Cu₂Ni₃Ti₂ in C2/m by r2SCAN → n(Ti 3d) per atom summed over filled states 3.0, mean energy of the filled titanium 3d states measured from the Fermi level -2.49 eV, n(Ni 3d) per atom summed over filled states 8.9, mean energy of the filled nickel 3d states measured from the Fermi level -2.23 eV, n(Cu 3d) per atom summed over filled states 9.7, mean energy of the filled copper 3d states measured from the Fermi level -3.54 eV
Ca₂FeRhSn₄ in Amm2 by r2SCAN → n(Fe 3d) per atom summed over filled states 6.8, mean energy of the filled iron 3d states measured from the Fermi level -2.56 eV, n(Rh 4d) per atom summed over filled states 8.6, mean energy of the filled rhodium 4d states measured from the Fermi level -2.46 eV, n(Sn 5s) per atom summed over filled states 1.5, mean energy of the filled tin 5s states measured from the Fermi level -7.56 eV
Ca₂GaZn₂ in C2/c by r2SCAN → n(Zn 3d) per atom summed over filled states 10, mean energy of the filled zinc 3d states measured from the Fermi level -7.44 eV, n(Ga 4s) per atom summed over filled states 1.6, mean energy of the filled gallium 4s states measured from the Fermi level -6.18 eV, n(Ga 4p) per atom summed over filled states 3.7, mean energy of the filled gallium 4p states measured from the Fermi level -2.02 eV
Cu₃In in I4/mmm by r2SCAN → n(Cu 3d) per atom summed over filled states 9.8, mean energy of the filled copper 3d states measured from the Fermi level -3.25 eV, n(In 5s) per atom summed over filled states 1.3, mean energy of the filled indium 5s states measured from the Fermi level -6.60 eV, n(In 5p) per atom summed over filled states 2.8, mean energy of the filled indium 5p states measured from the Fermi level -3.78 eV